Computed values

Task: estimate the r2SCAN result for glassy H0.5C0.33Si0.17 (ρ = 2.087 g/cm³) (remark: a learned potential made the glass).
Answer: static dielectric constant ε_0 5.51

Task: estimate the r2SCAN result for glassy In0.6Ga0.26Al0.14O1.5 (remark: a learned potential made the glass).
Answer: static dielectric constant ε_0 14.7

Q: What does r2SCAN give for glassy Al2O3-doped SiO2 (21.2 mol% Al2O3) (remark: a learned potential made the glass)?
A: The static dielectric constant ε_0 is 4.57.

Q: What does r2SCAN give for glassy Si0.8B0.2OxNy (N/(N+O) = 0.6) (remark: a learned potential made the glass)?
A: The static dielectric constant ε_0 is 6.38.

Q: What does r2SCAN give for amorphous Ti88Nb12 oxide (remark: a learned potential made the glass)?
A: The static dielectric constant ε_0 is 32.4.

Task: estimate the r2SCAN result for glassy Si0.95Al0.05OxNy (N/(N+O) = 0.44) (remark: a learned potential made the glass).
Answer: static dielectric constant ε_0 5.74

Task: estimate the r2SCAN result for glassy SiO2-K2O-P2O5-Na2O (20 mol% K2O, 9.3 mol% P2O5 and 4 mol% Na2O, balance SiO2) (remark: a learned potential made the glass).
Answer: static dielectric constant ε_0 5.40

Task: estimate the r2SCAN result for glassy ZnO-GeO2-WO3 (23 mol% GeO2 and 17 mol% WO3, balance ZnO) (remark: a learned potential made the glass).
Answer: static dielectric constant ε_0 10.4

Task: estimate the r2SCAN result for amorphous B35C30H25Si10 at 1.457 g/cm³ (remark: a learned potential made the glass).
Answer: static dielectric constant ε_0 5.86

Task: estimate the r2SCAN result for glassy H0.5B0.18N0.18Si0.14 (ρ = 1.969 g/cm³) (remark: a learned potential made the glass).
Answer: static dielectric constant ε_0 7.02

Task: estimate the r2SCAN result for glassy Hf0.64Lu0.36OxNy (N/(N+O) = 0.5) (remark: a learned potential made the glass).
Answer: static dielectric constant ε_0 21.4

Q: What does r2SCAN give for amorphous Mg38B31Si31 oxide (remark: a learned potential made the glass)?
A: The static dielectric constant ε_0 is 6.05.